* SiO2 (silica) in P1, bismuth atom occupying a silicon lattice site (Bi(Si)) (site 3 of 4), Bi doping level: 12.5%: GGA-PBE calculated widest gap near the Fermi level 3.994 eV, calculated gap between filled and empty levels 0.696 eV [experiment: undoped SiO2 (amorphous, fused silica): band gap = 9.0 eV (298 K)]
* Ga2NAs in R3m: DFT-LDA density of states within about 0.4 eV of the Fermi level 0.145 states/eV per atom
* CoNi3Ge2Si2 in Pm: r2SCAN+rVV10 energy of formation -0.35 eV per atom
* antifluorite Mg2Ge in Fm-3m, (311) surface, 5.8 Å film: r²SCAN work function 4.29 eV